{"compound": "PuPt2Si2", "space_group": "P4/nmm", "system": "(100) surface, 8.4 Å film", "method": "DFT-PBEsol", "remark": "not the ground state", "net magnetization [μB/atom]": 1.06}
{"compound": "Ag2F6Pd", "space_group": "P-31m", "system": "neutral antisite palladium on the silver sublattice, 27-atom cell", "method": "DFT (r2SCAN)", "net magnetic moment of the simulation cell (spin only) [Bohr magnetons]": 1, "largest single-site spin moment (m_max) [Bohr magnetons]": 1.293}
{"compound": "(100) Cl4CrRb2 surface", "space_group": "I4/mmm", "system": "12.4 Å film", "method": "DFT (r2SCAN)", "vacuum work function [eV]": 3.50}
{"compound": "ordered GaTe0.5S0.5", "space_group": "P2/m", "method": "r2SCAN+D3(BJ)", "heat of formation [eV per atom]": -0.58}
{"compound": "(110) AlMnSi surface", "space_group": "I4mm", "system": "10.6 Å film", "method": "DFT-PBEsol", "vacuum work function [eV]": 4.48}
{"compound": "(100) Si2TiZr2 surface", "space_group": "P4/mbm", "system": "3.4 Å film", "method": "DFT (r2SCAN)", "vacuum work function [eV]": 3.61}
{"compound": "F7K3Ni2", "space_group": "I4/mmm", "system": "neutral fluorine vacancy (site 2 of 3), 24-atom cell", "method": "DFT (r2SCAN)", "remark": "not the ground state", "net magnetic moment of the simulation cell (spin only) [Bohr magnetons]": 7, "largest single-site spin moment (m_max) [Bohr magnetons]": 1.771}
{"compound": "CoNi5Rh4", "space_group": "C2/m", "method": "DFT (r2SCAN)", "net magnetization [μB/atom]": 0.99}
{"compound": "CoNi2", "system": "(001) film, about 12 Å thick ({111} on the underlying cubic axes), with Fe for the outermost Ni", "method": "DFT (r2SCAN)", "N(E) within ~0.2 eV of E_F [states/eV per atom]": 0.834, "degree of spin polarisation around E_F [%]": -68.66, "largest single-site spin moment (m_max) [Bohr magnetons]": 3.012}
{"compound": "AgPdSn4", "space_group": "P4/mmm", "method": "hybrid DFT (HSE06)", "calculated band gap [eV]": 0.00}
{"compound": "L12 Cu3Zn", "method": "LDA (VWN)", "N(E) within ~0.2 eV of E_F [states/eV per atom]": 0.291, "mean Fermi speed [10⁵ m/s]": 10.63}
{"compound": "As4Ba2Cu3Mg", "space_group": "P-4m2", "system": "neutral copper vacancy (4-fold site), 30-atom cell, from the pure elements", "method": "hybrid DFT (HSE06)", "remark": "doubtful: it includes the strain energy of another functional's geometry", "formation energy [eV]": 1.00}
{"compound": "Mn3Si", "space_group": "P4/mmm", "method": "DFT-PBEsol", "a-axis lattice constant [Å]": 3.941, "lattice constant c [Å]": 2.743}
{"compound": "Co2Rh", "space_group": "P4/nmm", "method": "SevenNet-l3i5 (machine-learned potential)", "K_0 [GPa]": 253}
{"compound": "Pb2Si4CGe5", "space_group": "R3", "method": "DFT (r2SCAN)", "N(E) within ~0.4 eV of E_F [states/eV per atom]": 0.273}
{"compound": "Bi2SSeI2", "space_group": "Pm", "method": "rVV10", "K_0 [GPa]": 19}
{"compound": "CuPt-type AgPd", "system": "neutral silver vacancy, 32-atom cell", "method": "r2SCAN+D3(BJ)-ATM+SOC", "N(E) within ~0.4 eV of E_F [states/eV per atom]": 0.483}
{"compound": "Ag2NbPd9", "space_group": "P4/mmm", "system": "gold on the palladium site (site 1 of 4), 1 in 18", "method": "hybrid DFT (HSE06)", "energy of substitution [eV]": 0.52}
{"compound": "(110) AgCs2F6Lu surface", "space_group": "Fm-3m", "system": "9.7 Å film", "method": "N12-SX", "ionization energy [eV]": 6.63}
{"compound": "ordered Sn0.5Ge0.5Se2", "space_group": "P-42c", "method": "r2SCAN+D3(BJ)", "mean atomic volume [Å³ per atom]": 28.5}
{"compound": "Zn4Cu3Ag", "space_group": "R-3m", "method": "optPBE-vdW", "mean atomic volume [Å³ per atom]": 14.2}
{"compound": "AlPtU", "space_group": "P-62m", "method": "DFT (r2SCAN)", "remark": "doubtful: it includes the strain energy of another functional's geometry", "heat of formation [eV per atom]": -0.87}
{"compound": "C2SiTi", "space_group": "R3m", "method": "DFT (r2SCAN)", "a-axis lattice constant [Å]": 3.185, "lattice constant c [Å]": 31.99, "calculated density [g cm⁻³]": 3.545, "mean distance to the closest neighbouring atom [Å]": 1.936, "smallest interatomic separation [Å]": 1.882}
{"compound": "BFe6In2", "space_group": "P-62m", "method": "HISS", "calculated band gap [eV]": 0.00}
{"compound": "V2OH2F2", "space_group": "C2/c", "method": "DFT (r2SCAN)", "mean atomic volume [Å³ per atom]": 10.9}
{"compound": "B3Ni5", "space_group": "Fmmm", "system": "platinum on the nickel site (4-fold site), 1 in 20", "method": "PET-OMat-S (machine-learned potential)", "energy of substitution [eV]": 1.14}
{"compound": "CMoV", "space_group": "P3m1", "method": "DFT (r2SCAN)", "N(E) within ~0.4 eV of E_F [states/eV per atom]": 0.476}
{"compound": "HfMo2N4Ti", "space_group": "C2/m", "method": "PET-OMat-S (machine-learned potential)", "mean atomic volume [Å³ per atom]": 10.5}
{"compound": "ZrTiCu", "space_group": "P4/nmm", "method": "MS-B86bl", "N(E) within ~0.4 eV of E_F [states/eV per atom]": 0.905}
{"compound": "C5Si2TiW2", "space_group": "R3m", "system": "indium on the silicon site (site 2 of 2), 1 in 8", "method": "vdW-DF3-opt1", "N(E) within ~0.4 eV of E_F [states/eV per atom]": 0.387}
{"compound": "Al2CuMo5", "space_group": "P-4m2", "system": "neutral antisite molybdenum on the copper sublattice, 32-atom cell", "method": "DFT (r2SCAN)", "N(E) within ~0.4 eV of E_F [states/eV per atom]": 0.562}
{"compound": "Ba2InO6W", "space_group": "Fm-3m", "system": "calcium on the barium site, 1 in 8", "method": "DFT (r2SCAN)", "a-axis lattice constant [Å]": 8.235, "mean dopant-site bond length (CN = 12) [Å]": 2.862, "relative variation of the volume per atom [%]": -0.977}